At the DFT-r2SCAN level, InGa3O3N2 [P63mc] shows a bulk modulus B_0 of 191 GPa.

According to AFQMC on cohesion (with the RPA's size correction), cristobalite-like GeSe2 [I-42d] has an AFQMC atomization energy per atom of 3.39 eV atom⁻¹ and a ratio of the correlation contribution to the total cohesive energy of 52 %. Experimentally, GeSe2 (phase not stated) has a cohesive energy of 3.14 eV per atom (heats of formation).

According to PBEsol+DMFT at 600 K with a fixed double counting, paramagnetic, MnCoP [F-43m] (double counting: fixed, kelvin: 600) has a DMFT-calculated electronic gap of the paramagnet of 0.0 eV, a max. long-lived local moment m_z (DMFT, PM phase) of 3.0 μB and a largest DMFT instantaneous on-site magnetic moment (z component) of 3.33 μB.

At the DFT-r2SCAN level, Rb2NbF6 [P-3m1] shows a crystal density of 4.15 g/cm³, a ΔE vs. competing phases of -4 meV/atom and an atomization energy per atom of 4.73 eV atom⁻¹.

At the DFT-r2SCAN level, defect chalcopyrite CdGa2S4 shows a shear elastic modulus of 23 GPa and a Young's modulus of elasticity of 59 GPa.

According to DFT-r2SCAN, BiInIr2S6 [R3] (nonmagnetic calculation) has a formation energy of -0.47 eV atom⁻¹.

According to DFT-r2SCAN, AgCo3CrSe5 [R3m] has a formation energy of -0.39 eV atom⁻¹.

According to r2SCAN+rVV10, CsBiO2 [C2/c] has a formation energy of -1.51 eV atom⁻¹.

According to r2SCAN+rVV10, SiOI2 [Cmc21] has a calculated bandgap energy of 3.70 eV.

At the r2SCAN+rVV10 level, Rb2Cu3O4 [R-3m] shows a crystal density of 4.84 g/cm³, a ΔE vs. competing phases of 49 meV/atom and an atomization energy per atom of 3.82 eV atom⁻¹.

At the DFT-HSE06 level, ordered Mg0.5Zn0.5CuAs [P4mm] shows a mean atomic volume of 16.2 Å³/atom.

According to DFT-HSE06, Sb(NH3)Cl5 [Cm] has a calculated bandgap energy of 3.95 eV.

At the DFT-r2SCAN level, Mg2MnH7 [P42nm] shows a mean atomic volume of 7.3 Å³/atom.

According to DFT-r2SCAN, AgLuS2 [P21/c] has a calculated bandgap energy of 1.87 eV.

At the DFT-PBE level, Zr2Nb7Ga [P4/mmm] shows a mean atomic volume of 18.8 Å³/atom.

According to DFT-r2SCAN, MgThS3 [Pnma] has a mean atomic volume of 21.5 Å³/atom.